Relaxed structures from a DFT study of Ta on Si's site at the C core of the basal 30° Shockley partial in SiC (P63mc)

They can include metastable forms and reference structures, such as a clean host or a free molecule. Learned potentials proposed many of the starting structures, and made any amorphous part.

The defect in the dipole's cell (C448Si447Ta, net moment 1 μB), relaxed in r2SCAN:
896
Lattice="19.1785 -20.1684 -0.681 18.2296 20.1684 0.7312 0 0 12.3107" pbc="T T T"
Si 11.88 0.27 0.043
Si 20.819 -2.199 0.133
C 15.401 -0.33 0.087
C 17.268 -17.957 0.192
Si 20.833 -17.328 0.198
C 20.897 -5.353 0.242
Si 19.106 -4.728 0.229
C 19.053 -2.833 0.158
C 24.432 -2.799 0.185
Si 15.495 -2.218 0.192
Si 26.208 -2.137 0.197
C 15.552 -15.434 0.286
C 20.885 -15.439 0.251
Si 19.112 -14.807 0.261
C 19.14 -12.912 0.292
C 24.502 -12.919 0.319
Si 15.585 -12.288 0.325
Si 20.925 -12.287 0.294
C 15.593 -10.403 0.325
C 20.932 -10.396 0.305
Si 17.37 -9.772 0.302
Si 22.714 -9.76 0.326
C 17.362 -7.879 0.284
C 22.706 -7.859 0.319
Si 15.583 -7.261 0.298
Si 20.919 -7.243 0.285
C 15.563 -5.375 0.27
Si 13.783 -4.755 0.309
Si 24.473 -4.695 0.279
C 13.744 -2.862 0.272
Si 10.252 -2.315 0.329
C 13.806 -12.903 0.364
C 10.257 -10.391 0.425
C 26.289 -10.399 0.388
Si 12.037 -9.774 0.374
C 12.033 -7.892 0.354
Si 10.253 -7.286 0.415
Si 26.284 -7.21 0.394
C 10.249 -5.413 0.417
C 26.28 -5.298 0.36
Si 28.071 -9.765 0.453
C 28.067 -7.853 0.479
Si 8.479 -4.787 0.492
Si 29.893 -4.698 0.544
C 8.485 -2.906 0.527
C 31.671 -5.35 0.597
C 29.938 -2.801 0.604
Si 8.679 0.266 0.593
C 3.199 -2.863 0.669
Si 4.969 -2.262 0.686
Si 31.751 -2.191 0.69
C 31.877 -0.297 0.837
Si 3.272 0.317 0.811
Si 35.416 0.321 0.837
C 4.977 -0.403 0.933
Si 30.14 0.345 0.91
C 3.424 2.203 0.881
C 8.864 2.124 0.999
C 30.201 2.243 1.025
Si 7.08 2.835 0.969
Si 33.738 2.846 0.961
C 7.103 4.72 1.024
Si 5.306 5.346 0.972
Si 7.114 7.866 1.047
Si 28.48 2.972 1.142
Si 10.702 5.302 1.128
Si 32.017 5.375 1.07
C 10.691 7.216 1.128
C 28.491 4.827 1.163
Si 26.71 5.42 1.24
C 26.709 7.297 1.231
Si 12.474 7.855 1.209
Si 28.488 7.904 1.171
C 12.465 9.755 1.218
Si 24.926 10.398 1.226
C 24.928 12.28 1.22
Si 12.472 12.924 1.249
C 24.999 2.252 1.316
C 12.501 4.686 1.262
C 23.183 4.752 1.322
Si 16.08 5.35 1.329
Si 21.405 5.371 1.343
C 16.053 7.246 1.285
C 21.385 7.263 1.309
Si 17.829 7.875 1.305
Si 23.154 7.895 1.284
C 17.818 9.763 1.293
C 23.15 9.775 1.265
Si 14.249 10.39 1.263
Si 19.596 10.395 1.292
C 14.252 12.291 1.282
C 19.601 12.288 1.299
Si 17.825 12.912 1.308
Si 23.157 12.905 1.267
C 17.849 14.802 1.339
C 23.17 14.791 1.298
Si 16.077 15.437 1.339
Si 21.398 15.417 1.336
Si 25.073 0.353 1.437
C 14.346 2.191 1.423
C 19.709 2.215 1.428
Si 12.531 2.789 1.356
Si 17.921 2.837 1.427
Si 23.224 2.864 1.372
C 17.868 4.726 1.359
C 16.128 17.333 1.4
Si 17.917 17.962 1.417
C 23.343 -0.297 1.527
Si 19.81 0.32 1.535
C 17.998 19.858 1.495
C 18.063 -0.322 1.575
Si 14.458 0.3 1.599
C 19.926 -17.958 1.723
Si 18.163 -17.327 1.74
C 16.396 -2.846 1.73
C 21.73 -2.822 1.695
Si 18.152 -2.21 1.685
Si 23.501 -2.181 1.689
C 12.668 -0.35 1.692
C 18.214 -15.438 1.795
Si 16.445 -14.804 1.825
Si 21.793 -14.815 1.8
C 21.819 -12.915 1.83
Si 18.252 -12.289 1.835
C 18.26 -10.401 1.84
Si 20.039 -9.767 1.84
C 14.695 -7.88 1.846
C 20.031 -7.871 1.825
Si 18.248 -7.252 1.816
C 18.226 -5.364 1.78
C 23.581 -5.333 1.82
Si 16.443 -4.739 1.791
Si 21.782 -4.717 1.775
C 27.206 -2.72 1.816
Si 12.831 -2.233 1.803
C 16.471 -12.912 1.855
Si 12.924 -12.275 1.913
Si 23.607 -12.291 1.854
C 12.928 -10.397 1.905
C 23.61 -10.393 1.872
Si 14.703 -9.771 1.866
Si 25.394 -9.757 1.917
C 25.387 -7.845 1.922
Si 12.914 -7.266 1.881
Si 23.597 -7.229 1.862
C 12.895 -5.379 1.864
Si 11.115 -4.758 1.939
Si 27.19 -4.653 1.905
C 11.068 -2.83 1.943
Si 9.365 -9.776 1.973
C 9.363 -7.9 1.959
Si 7.59 -7.281 2.019
Si 28.965 -7.222 2.035
C 7.6 -5.406 2.041
C 28.974 -5.316 2.052
Si 5.84 -4.764 2.108
Si 7.663 -2.262 2.11
Si 29.05 -2.159 2.144
Si 32.579 -4.722 2.16
C 5.881 -2.877 2.172
C 32.628 -2.825 2.228
Si 2.332 -2.213 2.221
C 7.823 -0.367 2.187
Si 34.427 -2.201 2.266
C 2.382 -0.317 2.317
Si 0.643 0.321 2.326
Si 6.026 0.294 2.333
Si 27.634 0.551 2.347
C 34.516 -0.306 2.365
Si 32.758 0.33 2.402
Si 4.345 2.824 2.436
C 29.272 -0.293 2.455
C 6.133 2.184 2.459
C 32.843 2.22 2.496
C 4.396 4.716 2.493
Si 9.791 2.733 2.627
Si 31.091 2.862 2.566
C 9.797 4.652 2.633
C 31.125 4.751 2.615
Si 8.008 5.329 2.576
C 8.013 7.236 2.596
C 27.62 2.369 2.705
Si 29.37 5.419 2.694
C 29.377 7.296 2.703
Si 9.796 7.857 2.658
C 9.789 9.761 2.682
Si 11.57 10.395 2.747
Si 25.852 2.918 2.825
C 25.828 4.791 2.798
Si 13.398 5.331 2.802
Si 24.055 5.396 2.845
C 13.377 7.232 2.763
C 24.044 7.281 2.82
Si 15.155 7.866 2.812
Si 20.494 7.882 2.846
Si 25.818 7.902 2.776
C 15.144 9.759 2.808
C 20.486 9.768 2.829
C 25.816 9.776 2.757
Si 16.925 10.393 2.829
Si 22.262 10.399 2.808
C 11.569 12.302 2.773
C 16.93 12.289 2.842
C 22.266 12.288 2.808
Si 15.151 12.914 2.831
Si 20.492 12.909 2.839
C 11.615 2.139 2.899
C 22.358 2.23 2.93
C 15.194 4.714 2.869
C 20.529 4.735 2.894
Si 18.747 5.36 2.891
C 18.722 7.254 2.851
C 15.175 14.807 2.862
C 20.511 14.794 2.871
Si 18.743 15.432 2.888
C 18.784 17.325 2.948
C 26.054 -0.247 2.99
Si 22.447 0.335 3.047
C 17.041 2.206 2.976
Si 15.244 2.825 2.951
Si 20.579 2.847 2.953
C 15.408 -0.334 3.13
C 20.701 -0.311 3.093
Si 17.154 0.31 3.088
C 19.051 -2.834 3.238
Si 20.816 -2.199 3.213
C 17.266 -17.956 3.27
Si 20.834 -17.332 3.273
C 20.888 -15.442 3.329
Si 19.113 -14.809 3.339
C 15.564 -5.376 3.344
C 20.896 -5.353 3.321
Si 19.105 -4.729 3.308
C 13.745 -2.867 3.328
C 24.448 -2.786 3.262
Si 15.494 -2.222 3.256
Si 26.236 -2.117 3.281
Si 11.798 0.258 3.292
C 15.552 -15.433 3.363
C 13.806 -12.903 3.441
C 19.141 -12.913 3.369
C 24.501 -12.92 3.396
Si 15.585 -12.288 3.401
Si 20.926 -12.29 3.371
C 15.593 -10.403 3.399
C 20.932 -10.398 3.382
Si 17.37 -9.772 3.379
Si 22.714 -9.762 3.404
C 12.034 -7.893 3.432
C 17.362 -7.879 3.36
C 22.705 -7.861 3.397
Si 15.584 -7.261 3.375
Si 20.918 -7.244 3.363
C 26.282 -5.298 3.436
Si 13.784 -4.758 3.381
Si 24.479 -4.689 3.356
C 10.257 -10.39 3.504
C 26.288 -10.398 3.466
Si 12.037 -9.775 3.451
Si 28.071 -9.765 3.531
Si 10.254 -7.288 3.483
Si 26.285 -7.209 3.47
C 10.249 -5.417 3.487
C 28.067 -7.853 3.556
Si 8.477 -4.793 3.58
Si 29.892 -4.699 3.627
C 8.476 -2.918 3.638
Si 10.231 -2.316 3.591
C 31.67 -5.35 3.675
C 3.217 -2.847 3.736
C 29.933 -2.803 3.694
Si 4.997 -2.224 3.722
Si 31.745 -2.187 3.774
C 5.077 -0.328 3.821
Si 3.32 0.311 3.844
Si 8.601 0.266 3.837
C 31.856 -0.293 3.932
Si 35.411 0.322 3.919
Si 30.099 0.353 4.005
C 3.427 2.201 3.952
Si 7.043 2.812 4.037
Si 33.737 2.847 4.039
Si 5.303 5.346 4.048
C 8.818 2.142 4.09
C 30.203 2.241 4.109
C 7.087 4.702 4.087
Si 32.018 5.375 4.147
Si 7.113 7.867 4.125
C 10.223 -0.506 4.153
Si 28.474 2.928 4.229
C 28.486 4.803 4.245
Si 10.705 5.301 4.202
C 10.694 7.216 4.205
Si 28.488 7.906 4.25
C 12.508 4.691 4.333
Si 26.712 5.415 4.318
C 26.71 7.294 4.309
Si 12.475 7.855 4.286
C 12.466 9.755 4.296
C 23.15 9.774 4.342
Si 14.249 10.39 4.34
Si 24.927 10.397 4.303
C 24.929 12.279 4.297
Si 12.471 12.924 4.327
Si 23.156 12.902 4.344
C 24.999 2.262 4.39
Si 12.544 2.799 4.427
Si 23.225 2.865 4.447
C 17.866 4.724 4.437
C 23.183 4.753 4.399
Si 16.078 5.348 4.407
Si 21.406 5.372 4.42
C 16.053 7.245 4.363
C 21.385 7.263 4.387
Si 17.828 7.874 4.383
Si 23.154 7.895 4.361
C 17.817 9.763 4.37
Si 19.596 10.395 4.37
C 14.252 12.291 4.36
C 19.601 12.288 4.377
Si 17.825 12.912 4.386
C 17.848 14.801 4.417
C 23.171 14.784 4.372
Si 16.077 15.436 4.417
Si 21.407 15.426 4.411
Si 25.113 0.37 4.498
C 14.363 2.192 4.495
C 19.706 2.215 4.507
Si 17.919 2.835 4.506
C 16.126 17.332 4.478
Si 17.913 17.962 4.497
C 23.364 -0.288 4.587
Si 19.8 0.32 4.614
C 17.986 19.857 4.581
C 12.852 -0.366 4.747
C 18.044 -0.32 4.655
Si 14.542 0.298 4.661
C 19.931 -17.961 4.799
Si 18.165 -17.33 4.818
C 16.385 -2.843 4.809
C 21.735 -2.819 4.77
Si 18.145 -2.209 4.763
Si 23.506 -2.173 4.762
C 18.215 -15.44 4.872
Si 16.446 -14.805 4.902
Si 21.79 -14.812 4.879
C 16.47 -12.912 4.933
C 21.818 -12.914 4.909
Si 18.252 -12.29 4.913
Si 23.607 -12.292 4.933
C 18.259 -10.401 4.918
C 23.61 -10.394 4.95
Si 14.708 -9.777 4.944
Si 20.039 -9.768 4.917
C 14.706 -7.894 4.923
C 20.03 -7.871 4.903
Si 18.246 -7.252 4.894
Si 23.598 -7.229 4.938
C 12.929 -5.419 4.941
C 18.223 -5.364 4.858
C 23.583 -5.333 4.894
Si 16.438 -4.738 4.869
Si 21.784 -4.716 4.852
C 27.197 -2.73 4.898
Si 12.877 -2.26 4.877
Si 12.924 -12.274 4.99
C 12.929 -10.396 4.983
Si 25.393 -9.756 4.995
C 9.366 -7.892 5.037
C 25.388 -7.845 4.999
Si 12.931 -7.287 4.959
Si 11.156 -4.838 5.013
Si 27.188 -4.657 4.983
C 11.17 -3.009 5.013
Si 9.366 -9.772 5.051
Si 7.588 -7.282 5.098
Si 28.964 -7.224 5.113
C 7.59 -5.409 5.12
C 28.972 -5.32 5.131
Si 5.828 -4.763 5.179
Si 32.58 -4.724 5.237
C 5.845 -2.878 5.236
Si 7.603 -2.253 5.19
Si 29.02 -2.147 5.223
C 32.632 -2.828 5.303
Si 2.348 -2.212 5.292
Si 34.426 -2.201 5.343
C 7.617 -0.358 5.285
C 2.427 -0.317 5.372
C 34.517 -0.307 5.441
Si 0.665 0.317 5.395
Si 5.931 0.305 5.369
C 29.16 -0.262 5.516
Si 32.767 0.332 5.471
C 6.105 2.19 5.536
Si 4.335 2.831 5.515
C 32.845 2.221 5.573
Si 31.094 2.864 5.641
C 4.39 4.721 5.571
Si 8.006 5.314 5.645
Si 9.805 2.744 5.69
C 9.801 4.657 5.707
C 31.126 4.752 5.691
C 8.01 7.225 5.669
Si 9.795 7.852 5.735
C 27.591 2.373 5.779
Si 29.371 5.421 5.763
C 13.376 7.23 5.842
C 29.378 7.297 5.777
C 9.788 9.758 5.76
C 25.817 9.777 5.834
Si 11.57 10.394 5.825
C 10.25 -0.515 5.891
Si 25.837 2.929 5.9
C 15.193 4.713 5.949
C 25.822 4.798 5.877
Si 13.397 5.328 5.883
Si 24.052 5.4 5.922
C 18.722 7.254 5.928
C 24.043 7.283 5.898
Si 15.155 7.865 5.89
Si 20.494 7.882 5.924
Si 25.818 7.903 5.853
C 15.144 9.758 5.885
C 20.486 9.767 5.907
Si 16.925 10.392 5.907
Si 22.262 10.398 5.886
C 11.569 12.301 5.851
C 16.93 12.288 5.92
C 22.266 12.285 5.886
Si 15.151 12.914 5.908
Si 20.493 12.911 5.915
C 15.175 14.805 5.94
C 20.515 14.798 5.945
C 25.947 -0.284 6.047
C 11.644 2.156 5.957
C 22.362 2.23 6.007
Si 15.241 2.824 6.031
Si 20.581 2.846 6.03
C 20.53 4.735 5.971
Si 18.748 5.36 5.968
Si 18.746 15.433 5.964
C 18.792 17.328 6.022
Si 22.459 0.335 6.114
Si 27.589 0.555 6.142
C 17.04 2.206 6.057
C 15.4 -0.33 6.24
C 20.709 -0.311 6.166
Si 11.874 0.267 6.198
Si 17.15 0.311 6.186
C 17.266 -17.957 6.347
C 19.053 -2.834 6.313
C 24.432 -2.799 6.341
Si 15.495 -2.219 6.346
Si 20.819 -2.199 6.288
Si 20.835 -17.334 6.354
C 15.551 -15.434 6.441
C 20.888 -15.443 6.407
Si 19.114 -14.81 6.417
C 19.141 -12.914 6.447
Si 20.926 -12.29 6.449
C 17.362 -7.879 6.44
Si 20.919 -7.243 6.44
C 15.564 -5.376 6.425
C 20.897 -5.353 6.398
Si 19.106 -4.729 6.384
Si 24.473 -4.695 6.434
C 13.745 -2.863 6.426
Si 26.208 -2.137 6.353
C 13.805 -12.903 6.519
C 24.503 -12.925 6.473
Si 15.585 -12.288 6.48
C 15.593 -10.403 6.48
C 20.932 -10.398 6.459
C 26.288 -10.4 6.542
Si 12.038 -9.775 6.53
Si 17.37 -9.772 6.458
Si 22.714 -9.762 6.481
C 12.034 -7.893 6.51
C 22.706 -7.86 6.474
Si 15.583 -7.261 6.453
Si 26.284 -7.21 6.549
C 26.28 -5.298 6.515
Si 13.784 -4.756 6.464
Si 10.253 -2.319 6.484
C 10.258 -10.392 6.581
Si 28.071 -9.766 6.609
C 28.066 -7.853 6.634
Si 10.254 -7.288 6.569
C 10.251 -5.416 6.572
Si 8.481 -4.789 6.644
Si 29.893 -4.698 6.7
C 8.49 -2.911 6.68
Si 8.673 0.248 6.733
C 31.671 -5.35 6.753
C 3.216 -2.851 6.818
C 29.937 -2.801 6.759
Si 4.997 -2.23 6.793
Si 31.75 -2.191 6.846
C 5.07 -0.336 6.875
Si 3.32 0.307 6.929
C 31.876 -0.297 6.993
Si 35.411 0.321 6.992
C 3.426 2.197 7.03
Si 30.139 0.345 7.066
C 8.854 2.115 7.147
Si 7.055 2.788 7.105
Si 33.737 2.846 7.117
Si 5.306 5.339 7.126
C 30.201 2.243 7.181
C 7.094 4.686 7.16
Si 32.017 5.375 7.225
Si 7.113 7.865 7.2
Si 28.479 2.972 7.298
C 28.49 4.828 7.318
Si 10.703 5.301 7.28
C 10.693 7.215 7.283
Si 28.488 7.904 7.327
C 12.502 4.686 7.415
Si 26.71 5.42 7.396
C 16.054 7.246 7.44
C 26.709 7.297 7.386
Si 12.475 7.855 7.364
Si 23.154 7.894 7.439
C 12.465 9.755 7.373
C 17.818 9.763 7.448
C 23.149 9.774 7.42
Si 14.249 10.39 7.418
Si 19.596 10.395 7.447
Si 24.927 10.396 7.381
C 14.252 12.29 7.438
C 24.928 12.276 7.375
Si 12.471 12.923 7.404
Si 23.156 12.9 7.421
C 23.17 14.78 7.448
C 24.999 2.252 7.471
Si 12.532 2.789 7.509
Si 23.224 2.864 7.527
C 17.868 4.726 7.514
C 23.183 4.752 7.478
Si 16.08 5.35 7.484
Si 21.405 5.371 7.498
C 21.385 7.263 7.465
Si 17.829 7.874 7.46
C 19.601 12.288 7.452
Si 17.825 12.912 7.462
C 17.848 14.801 7.493
Si 16.077 15.437 7.493
Si 21.407 15.424 7.489
Si 25.073 0.353 7.593
C 14.347 2.19 7.577
C 19.709 2.215 7.584
Si 17.921 2.837 7.582
C 16.125 17.332 7.554
Si 17.913 17.962 7.57
C 17.988 19.857 7.648
C 18.062 -0.322 7.729
C 23.343 -0.297 7.682
Si 19.809 0.32 7.69
Si 18.152 -2.21 7.84
Si 23.501 -2.181 7.845
C 12.673 -0.352 7.843
Si 14.46 0.299 7.753
C 19.926 -17.961 7.876
Si 18.164 -17.329 7.895
C 18.215 -15.439 7.95
C 18.226 -5.364 7.935
Si 16.443 -4.739 7.946
Si 21.782 -4.717 7.931
C 16.396 -2.846 7.885
C 21.73 -2.822 7.85
Si 16.446 -14.805 7.98
Si 21.795 -14.818 7.956
C 16.471 -12.912 8.01
C 21.82 -12.916 7.986
Si 18.252 -12.29 7.99
Si 23.607 -12.293 8.01
C 18.26 -10.401 7.995
C 23.61 -10.395 8.026
Si 14.703 -9.772 8.022
Si 20.039 -9.767 7.994
C 14.695 -7.881 8.001
C 20.031 -7.871 7.98
Si 12.915 -7.267 8.037
Si 18.248 -7.253 7.972
Si 23.597 -7.229 8.018
C 12.896 -5.38 8.019
C 23.581 -5.333 7.975
C 27.206 -2.72 7.972
Si 12.833 -2.235 7.957
Si 12.924 -12.275 8.069
C 12.928 -10.398 8.061
Si 9.366 -9.777 8.128
Si 25.393 -9.758 8.072
C 9.364 -7.902 8.114
C 25.387 -7.846 8.077
Si 11.116 -4.76 8.093
Si 27.19 -4.653 8.06
C 11.071 -2.834 8.097
Si 7.591 -7.283 8.173
Si 28.965 -7.222 8.191
C 7.601 -5.41 8.194
C 28.974 -5.317 8.207
Si 5.841 -4.769 8.246
Si 32.579 -4.722 8.315
C 5.883 -2.886 8.293
Si 7.667 -2.267 8.258
Si 29.05 -2.159 8.3
C 7.83 -0.373 8.329
C 32.629 -2.825 8.383
Si 2.334 -2.216 8.364
Si 34.427 -2.201 8.421
C 2.391 -0.321 8.435
Si 6.022 0.277 8.386
C 34.516 -0.306 8.521
Si 0.65 0.319 8.465
Si 27.634 0.551 8.503
C 29.272 -0.293 8.611
Si 32.758 0.33 8.558
C 6.128 2.165 8.617
Si 4.344 2.819 8.587
C 4.398 4.713 8.648
C 32.843 2.22 8.652
Si 31.091 2.862 8.722
Si 8.005 5.319 8.719
C 8.011 7.229 8.743
Si 9.793 2.736 8.774
C 9.797 4.652 8.783
C 31.125 4.751 8.77
Si 29.37 5.419 8.85
Si 9.795 7.854 8.811
C 9.788 9.759 8.837
C 27.619 2.369 8.861
C 13.377 7.232 8.918
C 29.377 7.296 8.858
Si 25.818 7.902 8.932
C 25.816 9.776 8.913
Si 11.57 10.394 8.903
C 11.569 12.302 8.929
Si 25.852 2.918 8.98
C 15.194 4.714 9.024
C 20.529 4.735 9.049
C 25.828 4.791 8.953
Si 13.399 5.331 8.957
Si 18.747 5.36 9.046
Si 24.055 5.396 9
C 18.722 7.254 9.006
C 24.044 7.281 8.976
Si 15.155 7.866 8.967
Si 20.494 7.882 9.001
C 15.144 9.759 8.963
C 20.486 9.768 8.984
Si 16.925 10.392 8.984
Si 22.262 10.399 8.964
C 16.93 12.289 8.997
C 22.266 12.287 8.964
Si 15.151 12.914 8.986
Si 20.492 12.908 8.991
C 15.175 14.807 9.017
C 20.51 14.792 9.02
Si 18.743 15.431 9.04
C 26.054 -0.247 9.146
C 11.618 2.138 9.05
C 17.042 2.206 9.131
C 22.358 2.23 9.086
Si 15.245 2.825 9.105
Si 20.579 2.847 9.108
C 18.784 17.324 9.097
C 20.701 -0.311 9.248
Si 17.155 0.311 9.243
Si 22.447 0.335 9.202
C 15.409 -0.334 9.285
C 17.268 -17.957 9.425
Si 20.836 -17.33 9.423
C 19.051 -2.834 9.394
C 24.448 -2.787 9.417
Si 15.495 -2.222 9.411
Si 20.816 -2.199 9.368
Si 26.236 -2.117 9.436
Si 11.814 0.257 9.443
C 15.552 -15.434 9.518
C 20.888 -15.44 9.485
Si 19.114 -14.809 9.494
C 19.14 -12.913 9.524
Si 20.925 -12.288 9.526
C 20.932 -10.397 9.536
Si 17.37 -9.772 9.535
C 17.363 -7.879 9.516
Si 15.584 -7.261 9.53
Si 20.918 -7.244 9.518
C 15.564 -5.376 9.5
C 20.896 -5.353 9.477
Si 13.785 -4.758 9.536
Si 19.105 -4.729 9.463
Si 24.479 -4.689 9.511
C 13.745 -2.867 9.484
C 13.806 -12.903 9.597
C 24.5 -12.92 9.551
Si 15.586 -12.288 9.556
C 15.593 -10.403 9.555
C 26.288 -10.4 9.62
Si 12.038 -9.775 9.606
Si 22.714 -9.762 9.559
C 12.034 -7.893 9.587
C 22.705 -7.861 9.552
Si 10.254 -7.289 9.638
Si 26.285 -7.21 9.626
C 10.25 -5.417 9.643
C 26.282 -5.298 9.591
C 10.257 -10.39 9.66
Si 28.071 -9.765 9.686
C 28.067 -7.853 9.711
Si 8.478 -4.796 9.731
Si 10.238 -2.317 9.741
C 31.671 -5.35 9.831
Si 29.892 -4.699 9.782
C 8.479 -2.922 9.787
C 29.934 -2.803 9.849
Si 4.972 -2.274 9.82
C 5.007 -0.424 9.776
C 3.198 -2.87 9.884
Si 31.745 -2.187 9.93
Si 3.311 0.313 9.962
Si 8.634 0.274 9.952
C 31.857 -0.293 10.089
Si 35.418 0.321 10.071
C 3.43 2.202 10.098
Si 30.1 0.353 10.161
C 8.827 2.144 10.239
Si 7.054 2.821 10.194
Si 33.738 2.846 10.194
C 7.091 4.711 10.234
Si 5.301 5.346 10.205
C 10.248 -0.506 10.289
C 30.204 2.241 10.265
Si 32.018 5.375 10.302
Si 7.112 7.864 10.278
Si 28.474 2.928 10.384
C 28.486 4.803 10.4
Si 10.704 5.301 10.356
C 10.692 7.215 10.359
Si 12.474 7.854 10.441
Si 28.488 7.906 10.405
C 24.999 2.262 10.545
C 12.507 4.691 10.487
Si 26.713 5.415 10.474
C 16.053 7.245 10.518
C 21.385 7.264 10.542
C 26.71 7.294 10.464
Si 17.828 7.874 10.538
Si 23.154 7.895 10.516
C 12.465 9.755 10.451
C 17.817 9.763 10.526
C 23.15 9.775 10.497
Si 14.249 10.39 10.495
Si 19.596 10.395 10.525
Si 24.927 10.398 10.458
C 14.252 12.291 10.515
C 19.601 12.287 10.531
C 24.929 12.28 10.452
Si 12.471 12.924 10.482
Si 17.825 12.912 10.541
Si 23.157 12.905 10.498
C 23.171 14.791 10.524
C 14.364 2.192 10.65
Si 12.545 2.799 10.581
Si 23.225 2.865 10.602
C 17.866 4.725 10.593
C 23.183 4.753 10.555
Si 16.078 5.348 10.562
Si 21.406 5.372 10.575
C 17.849 14.801 10.572
Si 16.078 15.437 10.571
Si 21.397 15.414 10.563
C 16.128 17.332 10.632
Si 17.917 17.961 10.649
C 23.364 -0.288 10.742
Si 25.113 0.37 10.653
C 19.706 2.215 10.662
Si 17.918 2.835 10.661
C 17.998 19.857 10.73
C 18.044 -0.32 10.81
Si 14.547 0.299 10.818
Si 19.8 0.32 10.77
C 21.734 -2.819 10.925
Si 18.145 -2.209 10.919
Si 23.506 -2.173 10.917
C 12.86 -0.364 10.905
C 19.935 -17.961 10.953
Si 18.167 -17.33 10.972
C 18.215 -15.44 11.028
Si 21.787 -14.805 11.034
Si 18.246 -7.252 11.05
C 18.223 -5.364 11.013
C 23.583 -5.333 11.05
Si 16.438 -4.737 11.025
Si 21.784 -4.716 11.007
C 16.385 -2.842 10.965
Si 12.878 -2.259 11.033
Si 16.446 -14.806 11.058
C 16.47 -12.912 11.088
C 21.815 -12.908 11.064
Si 12.925 -12.274 11.146
Si 18.252 -12.289 11.068
Si 23.606 -12.29 11.088
C 12.929 -10.396 11.138
C 18.259 -10.401 11.073
C 23.61 -10.393 11.105
Si 14.708 -9.777 11.099
Si 20.039 -9.767 11.072
Si 25.394 -9.757 11.15
C 14.706 -7.893 11.079
C 20.03 -7.871 11.058
Si 12.931 -7.286 11.114
Si 23.598 -7.229 11.094
C 12.929 -5.418 11.097
Si 27.188 -4.657 11.138
C 27.197 -2.73 11.053
Si 9.366 -9.771 11.207
C 9.364 -7.889 11.193
C 25.388 -7.845 11.155
Si 11.156 -4.838 11.169
C 11.17 -3.007 11.169
Si 7.586 -7.278 11.253
Si 28.965 -7.224 11.268
C 7.586 -5.4 11.275
C 28.972 -5.32 11.286
Si 5.822 -4.755 11.335
Si 7.612 -2.268 11.335
Si 32.581 -4.723 11.392
C 5.827 -2.844 11.39
Si 2.35 -2.219 11.445
Si 29.021 -2.147 11.379
C 7.701 -0.379 11.393
C 32.634 -2.828 11.459
Si 34.43 -2.202 11.498
C 2.442 -0.32 11.523
Si 0.671 0.317 11.548
Ta 5.816 0.253 11.541
C 34.523 -0.307 11.596
Si 32.771 0.331 11.626
C 29.16 -0.262 11.671
C 32.847 2.221 11.729
C 6.145 2.308 11.733
Si 4.345 2.83 11.665
C 4.382 4.731 11.729
Si 9.81 2.747 11.845
Si 31.095 2.864 11.796
C 31.126 4.752 11.847
Si 8.006 5.319 11.802
C 8.011 7.23 11.824
C 27.591 2.373 11.934
C 9.801 4.658 11.862
Si 29.372 5.421 11.919
C 29.378 7.297 11.932
Si 9.795 7.853 11.89
C 9.788 9.759 11.915
C 10.257 -0.51 12.044
C 25.822 4.798 12.033
Si 13.396 5.328 12.038
C 13.375 7.23 11.997
Si 15.155 7.865 12.045
Si 25.818 7.903 12.008
C 15.144 9.758 12.04
C 25.816 9.779 11.99
Si 11.57 10.394 11.98
Si 22.262 10.4 12.041
C 11.569 12.301 12.006
C 22.267 12.289 12.042
C 11.647 2.158 12.112
Si 25.837 2.929 12.055
C 15.192 4.713 12.105
C 20.53 4.735 12.126
Si 18.748 5.36 12.123
Si 24.052 5.4 12.078
C 18.722 7.254 12.083
C 24.043 7.284 12.053
Si 20.495 7.882 12.079
C 20.486 9.768 12.062
Si 16.925 10.392 12.062
C 16.93 12.288 12.075
Si 15.151 12.914 12.064
Si 20.492 12.907 12.071
C 15.177 14.806 12.095
C 20.512 14.791 12.102
Si 18.745 15.432 12.12
C 25.947 -0.284 12.202
C 17.039 2.206 12.213
C 22.361 2.23 12.163
Si 15.24 2.824 12.187
Si 20.581 2.847 12.185
C 18.793 17.327 12.178
C 20.709 -0.311 12.321
Si 17.15 0.312 12.342
Si 22.459 0.335 12.269
Si 27.589 0.555 12.297
